Simulation summary

Within DFT-r2SCAN, NaBeAsO4 [Cc] is found to have a formation energy of -2.07 eV atom⁻¹.